Computed values

| Compound | Space group | Case | Functional | Remark | Result |
|---|---|---|---|---|---|
| Lu2GaSi2 | Immm | - | HSEsol+SOC | - | density of states within about 0.2 eV of the Fermi energy 0.357 states/eV per atom |
| MgSnS3 | C2/c | - | MACE-MPA-0 (machine-learned potential) | - | compression modulus 45 GPa |
| Ca3CoNb2O9 | P-3m1 | - | optB86b-vdW | - | net spin moment 0.07 μ_B/atom |
| Ag2InNiF8 | P2/m | - | MS1 | - | density of states within about 0.4 eV of the Fermi energy 0.296 states/eV per atom; spin polarisation near the Fermi level 77.28 %; largest local spin magnetic moment μ_spin 1.464 Bohr magnetons |
| Ru4Cu5Al3 | P3m1 | - | HSE06 hybrid DFT | - | calculated band gap Eg 0.00 eV |
| Mn2GeSe4 | I-42m | -2.4% uniaxial strain along [001] | HSE12s | - | electron band mass 0.58 m0 |
| Au2AlBO4 | I-4 | on the lattice of Ag2AlBO4 | r2SCAN meta-GGA | - | mean distance to the closest neighbouring atom 1.749 Å; average distance from the Au site to its 4 nearest neighbors 2.437 Å |
| YCu3B2 | P6/mmm | - | DFT (PBEsol) | - | formation energy 0.00 eV/atom |
| Pt2Mo-type VNi2 | Immm | - | DFT (PBEsol) | - | density of states within about 0.2 eV of the Fermi energy 0.856 states/eV per atom; average Fermi velocity 3.492 10⁵ m/s |
| Ga2B2As3Sb | P3m1 | - | AM05 | - | volume 19.1 Å³ per atom |
| Pb4GeSe3Te2 | R-3m | - | r²SCAN+rVV10 | - | volume 29.4 Å³ per atom |
| PdPt5 | C2/m | - | r2SCAN meta-GGA | doubtful: it includes the strain energy of another functional's geometry | formation energy -0.01 eV/atom |
| Mn7S2Te5 | R3m | on the lattice of Zn7S2Te5 | DFT (PBEsol) | - | density of states within about 0.4 eV of the Fermi energy 0.785 states/eV per atom; spin polarisation near the Fermi level -29.38 %; largest local spin magnetic moment μ_spin 4.177 Bohr magnetons |
| Co3GaAl2In | C2/m | (001) in-plane biaxial strain of -4.5%, no out-of-plane cell relaxation | DFT (PBEsol) | doubtful | strain energy 76.62 meV per atom |
| KScTi2O6 | P4/mmm | at 6 GPa | r2SCAN meta-GGA | - | volume 11.0 Å³ per atom |
| Ti5TaSb2 | P-4m2 | -2% [001] uniaxial strain | r2SCAN meta-GGA | - | volume 17.6 Å³ per atom |
| Ba3SiS4O | R3m | at 1 GPa | PET-OMAD-S (machine-learned potential) | - | volume 26.5 Å³ per atom |
| MgBAsO5 | P3121 | - | DFT (PBEsol) | - | formation energy -2.01 eV/atom |
| Ca6SnSiO2 | P4/mmm | - | SOGGA11 | without LO-TO splitting | highest Γ-point phonon frequency 324 cm^-1 |
| NbW8 | I4/mmm | - | r2SCAN meta-GGA | - | density of states within about 0.2 eV of the Fermi energy 0.369 states/eV per atom |
| MnCrP2 | P63/mmc | in the MnWP2 lattice | WC | - | net spin moment 0.43 μ_B/atom |
| CaMg5ZnCu | C2/m | - | DFT-LDA | doubtful: it includes the strain energy of another functional's geometry | configurational energy (Imm2 ordering taken as zero) 1.327 meV per atom |
| Mo3S2Se4 | Cm | +1.5% biaxial strain in the (001) plane | HSE06+D3(BJ) | - | calculated Eg (direct) 1.929 eV |
| K2UBr6 | Fm-3m | - | TM | doubtful | density of states within about 0.2 eV of the Fermi energy 1.042 states/eV per atom; spin polarisation near the Fermi level 100 % |